## Al(CH3CH(CH2)CH3)3 adsorbed on Al-terminated RuAl(100) precovered with 6.2 CO per nm², 1.61 nm² cell
optB88-vdW//rev-vdW-DF2 results
remark: the same calculation in rev-vdW-DF2 missed its lab check on clean surfaces; the layer rearranges into a higher form than its reference, and a lower one may exist; an adsorbed state may be short-lived
adsorption energy E_ads (negative = bound): -1.89 eV

## gaseous Rh(OMe)3, name: trimethoxorhodium
binary-encounter-Bethe (BEB) theory on G0W0 levels//ωB97X-D3(BJ) results
remark: not checked against measurements
70 eV total electron ionisation (EI) cross-section: 20.9 Å²
100 eV total electron ionisation (EI) cross-section: 20.9 Å²
200 eV total electron ionisation (EI) cross-section: 17.2 Å²
500 eV total electron ionisation (EI) cross-section: 10.5 Å²
1000 eV total electron ionisation (EI) cross-section: 6.44 Å²

## non-crystalline In–Ga–Zn oxide with [In]:[Ga]:[Zn] = 1:4:1, O atom (of a hydroxyl; neighbours Zn at 1.90 Å (which has 4 O), Zn at 1.95 Å (4 O), Ga at 2.26 Å (5 O); H at 1.005 Å; 1.01 Å from the defect) at interstitial H (charge +1; as a hydroxyl; nearest metals Ga at 2.3 Å, Zn at 2.4 Å, Zn at 2.4 Å, Ga at 2.7 Å and Ga at 3.0 Å), 1 eV broadening, energy scale calibrated to ZnO's measured peak
r2SCAN with a full core hole results
remark: not checked against measurements; a learned potential made the glass
O K-edge XAS peak cross-section (1st of 4 peaks): 0.93 Mb
O K-edge absorption cross section at the 2nd of 4 peaks: 1.18 Mb
σ_abs at the 3rd of 4 O K-edge peaks: 1.34 Mb
oxygen K-edge X-ray absorption cross section at peak 4 of 4: 0.48 Mb

## alpha-quartz silicon(IV) oxide (space group P3221, No. 154), F on the O site paired with Sn on the Si site (F_O–Sn_Si), charge 0, C1 symmetry
HSE06 at r2SCAN's lattice results
fluorine–silicon bond distance in the defect center: 1.573 Å

## the gas-phase dissociative electron attachment e⁻ + BCl(NMe2)2 → B(NMe2)2 + Cl⁻
CCSD(T)//ωB97X-D3(BJ) results
remark: not checked against measurements
thermodynamic energy threshold E_thr at 0 K: 1.68 eV

## glassy As2Se3, reaction As-As + HF → As-F + H-As of one molecule with one As-As bond, at one 2.57 Å bond picked for a low transition state, with the attacked As bonded to 2 Se and 1 As, and the leaving As to 2 Se and 1 As at angles of 93° and 104° to the bond
PBE0-D3(BJ) on r2SCAN+rVV10 geometries results
remark: a learned potential made the glass
calculated HOMO–LUMO gap at Γ of the initial molecule-free cell: 2.53 eV
calculated band gap E_g of the simulation cell (Γ point, pre-reactive complex): 2.50 eV
calculated E_g(Γ) of the product cell: 2.64 eV

## near-interfacial O_i defect in the a-HfO2/single-layer WS2 heterostructure, 0.3 Å into the monolayer WS2 from interface 1, bonded to 3 Hf at charge +1, bonded to 3 Hf at charge -2, Fermi level at the VBM of monolayer WS2, against O2 molecules
HISS results
remark: one site in one model; its depth differs with its charge; not checked against measurements
ΔH_f (q = -1): 2.08 eV
ΔH_f (q = -2): 2.35 eV

## polar Pca2₁ phase of ZrO2 with 6.25 cat.% Sr and 12.5 cat.% Nb, stress-free, one quasi-random Zr26Nb4Sr2O64 cell, lowest unconstrained path found for polarization reversal in 32 formula units
DFT-LDA results
remark: not checked against measurements
barrier height for polarization switching: 11.2 meV per formula unit

## polar Pca2₁ phase of HfO2 with 6.25 cat.% Mg and 6.25 cat.% Mo, stress-free, one quasi-random Hf28Mg2Mo2O64 cell
r2SCAN+rVV10 results
remark: not checked against measurements
arithmetic mean of the Voigt and Reuss bulk moduli: 201 GPa
arithmetic mean of the Voigt and Reuss shear moduli: 109 GPa

## rock-salt SrO with 4 Be for Sr in 16 formula units, one quasi-random cell, stress-free, space group P1
DD-PBE0 on r2SCAN+rVV10 geometries results
remark: not checked against measurements
calculated energy gap: 5.99 eV

## reaction 13 Al(CH3)3(g) + 5/2 [NiCl2]2(g) → Ni5Al3(s) + 10 Al(CH3)2Cl(g) + 19 CH3(g)
r2SCAN+rVV10//rev-vdW-DF2 results
remark: this method missed its lab check, putting depositions too far uphill
reaction energy (electronic): 11.48 eV
ΔG at 200 °C with each gas at 1 bar: 1.97 eV
ΔG at 300 °C with each gas at 1 bar: 0.30 eV
ΔG at 400 °C with each gas at 1 bar: -1.34 eV

## amorphous GeS2, one triplet O2 molecule, at one cell's bottleneck, centred 2.51 Å from the nearest atom of the undisturbed glass, closest contact O to S 3.06 Å
PBE0-D3(BJ) on r2SCAN+rVV10 geometries results
remark: not checked against measurements; a learned potential made the glass; the search can miss sites where the gas takes an electron or reacts
permeation energy barrier ΔE_perm (top of the easiest pathway through the glass, with the free gas as zero): 0.29 eV
diffusion barrier (highest point on the lowest-barrier path through the glass, relative to the lowest-energy site): 0.38 eV

## phosphosilicate glass with one P to eight Si (modelled as Si32P4O74), reaction Si-O + CH3OH → Si-OCH3 + H-O of one molecule with one Si-O bond, at one 1.63 Å bond picked for a low transition state and for a low product, with the attacked Si bonded to 4 O, and the leaving O to 2 Si at an angle of 126° to the bond, at the transition state
r2SCAN+rVV10 results
remark: the glass is a bond-switching model
Bader charge on the attacked Si atom: 3.26 e
q_Bader(leaving O): -1.55 e
net atomic charge of the molecule's O from Bader analysis: -1.32 e
Bader effective charge of the H atom that undergoes transfer: 0.65 e

## (001)-oriented polar orthorhombic Hf0.5Zr0.5O2 (space group Pca2_1) between short-circuited titanium-terminated TiN(111) electrodes, 8 cation planes thick, ordered alloy, rock-salt TiN strained to fit the film, single domain, polarization counted from cubic fluorite, with Al in place of all the outermost cations and 1/2 O removed for each outermost cation at its top interface
PBEsol with a finer k-mesh on r2SCAN+rVV10 geometries results
remark: not checked against measurements; an interface reacted
ΔE (P_up state minus P_down state): -0.47 J m⁻²

## second reaction intermediate (IM2) in the aqueous-phase Ti–O scission of the TiO2 model cluster TiF3-OTi(OH)3 by H3PO4, 3 further explicit waters, etchant at 1 mol/L, a path on which the metal first binds the new group; at this point: with the bond whole and a new group other than water on the metal
ωB97M-V/SMD//B3LYP-D4 results
Ti-O Wiberg bond order (bond to the leaving group): 0.48

## reaction Ru(EtCp)(dmpd)* → Ru(CH3C(CH)CHC(CH2)CH3)(EtCp)* + H* on Ru(10-15) precovered with 5.9 CO per nm², 1.69 nm² cell, dmpd: 2,4-dimethylpentadienyl
RPBE//rev-vdW-DF2 results
remark: the barrier may be too high, as the path starts above the reactants' lowest state; any barrier to entering the layer is left out; the top lies below the separated reactants or products
E_a,app (from the gas-phase reactant): 0.26 eV